NbYN2 (space group P63/mmc, No. 194) by r²SCAN+rVV10 -> magnetic moment per atom 0.00 μB per atom
Sr2Sb (space group I4/mmm, No. 139) by rev-vdW-DF2 -> magnetic moment per atom 0.00 μB per atom
zavaritskite (bismuth oxyfluoride) by vdW-DF-cx -> magnetic moment per atom 0.00 μB per atom
ThSiTe (space group P4/nmm, No. 129) by r²SCAN+rVV10 -> magnetic moment per atom 0.00 μB per atom
1T-SnSe2 (space group P-3m1) by r²SCAN+rVV10 -> magnetic moment per atom 0.00 μB per atom
ZrGa2MgN4 (space group R3m, No. 160) by DFT (PBEsol) -> magnetic moment per atom 0.00 μB per atom
rankinite (tricalcium disilicate) by r2SCAN meta-GGA -> magnetic moment per atom 0.00 μB per atom
Ba3ZnMoO7 (space group Cmcm) by r2SCAN meta-GGA -> magnetic moment per atom 0.00 μB per atom
InAuCa2 (space group Fm-3m, No. 225) by DFT (PBE) -> magnetic moment per atom 0.00 μB per atom
PaHO (space group F-43m, No. 216) by r2SCAN meta-GGA -> magnetic moment per atom 0.00 μB per atom
HfPr3Sb5 (space group P63/mcm, No. 193) by r²SCAN+rVV10 (remark: 4f moments left out) -> magnetic moment per atom 0.00 μB per atom
NaB3O5 (sodium triborate) (space group C2, No. 5) by r²SCAN+rVV10 -> magnetic moment per atom 0.00 μB per atom